DFT results

With SOGGA11, we obtain for an In_Ga center in Fe6 Ga1 Si1 (#123) (substituted fraction x = 1/4) a density of electronic states g(E) within roughly 0.4 eV on either side of the Fermi level of 1.102 states/eV per atom, a degree of spin polarisation around E_F of 7.75 %, a total magnetization of the cell of 39.95 Bohr magnetons and a maximum site-projected spin moment of 2.486 Bohr magnetons.
Calculations on a neutral Sc_Rh center in Ga2 Rh1 Sc3 (#123) (24-site supercell, all Δμ = 0 relative to the elemental phases) with DFT-HSE06 (remark: doubtful: it includes the strain energy of another functional's geometry) yield a ΔE_f of 3.43 eV.
With DFT-r2SCAN, we obtain for an Ag_Ti center in In1 N1 Ti2 (#194) (substituted fraction x = 1/16) a substitutional energy of 3.08 eV.
Calculations on ordered WGe0.75Si1.25 (#38) with DFT-PBEsol yield a density of electronic states g(E) within roughly 0.4 eV on either side of the Fermi level of 0.188 states/eV per atom.
With DFT-PBEsol, we obtain for the (100) facet of Cu6 Mn1 Pt2 (#12) (15.8 Å thick film) (remark: not the ground state) a magnetic moment per atom of 0.44 μB/atom.
With DFT-PBEsol, we obtain for Ag1 Al5 Co2 Ni1 Rh1 (#38) an E_form of -0.57 eV per atom.
With PET-OMat-S (machine-learned potential), we obtain for Mo1 N3 Y1 (#11) an E_form of -1.00 eV per atom.
Calculations on a neutral Ga-on-Rh antisite in Sc3RuRh2Ga3 (P-62m) (27-atom cell) with DFT-HSE06 yield a density of electronic states g(E) within roughly 0.4 eV on either side of the Fermi level of 0.520 states/eV per atom.
With SCAN+rVV10, we obtain for Ba6PtS5 (C2/m) (remark: doubtful) a hole effective mass m_h* harmonically averaged over directions of 1.234 m_0.
Calculations on the (001) facet of Ni2 Si4 Ti3 (#12) (20.4 Å thick film) with DFT (LDA) yield a density of electronic states g(E) within roughly 0.2 eV on either side of the Fermi level of 0.560 states/eV per atom.
Calculations on W4Ru6NiPt (P1) with DFT-HSE06 yield an atomic volume of 14.1 Å3/atom.
With optPBE-vdW, we obtain for Hf1 N5 Ti2 V2 (#139) a density of electronic states g(E) within roughly 0.2 eV on either side of the Fermi level of 0.574 states/eV per atom.